First-principles data

Ca2ZrSi6 [P-3m1] by r²SCAN -> net magnetic moment μ 0.00 Bohr magnetons per atom
copper tungsten selenide (Cu2WSe4) [I-42m] by optB86b-vdW -> theoretical density 6.31 g/cm³, energy relative to the most stable decomposition products 23 meV/atom